First-principles data

## Hg6Se4TeS (Cm)
HSE06 hybrid DFT results
ΔE_mix vs. P3m1 Hg3Se2Te and P3m1 Hg3Se2S: 1.166 meV atom⁻¹